HSE06 hybrid DFT run on near-interface V_O–H complex for a-Al₂O₃ on ZnO(112̄0), 0.5 Å into the amorphous Al2O3 from interface 1 (remark: one site in one model; a lower structure may be missing; the passivant doesn't stay bonded at the defect; its depth differs with its charge; includes a wider rearrangement of the stack; not checked against measurements) finished: Eb,H (positive if bound) w.r.t. interstitial H 4.2 Å into amorphous Al₂O₃ at EF = EV(ZnO) = -1.30 eV, hydrogen binding energy relative to the interstitial 4.2 Å inside amorphous Al₂O₃, with the Fermi level at the middle of the ZnO band gap (positive if bound) = -1.30 eV, Eb (>0 bound) vs. interstitial H at 4.2 Å in a-Al₂O₃, EF = E_CBM(ZnO) = -1.30 eV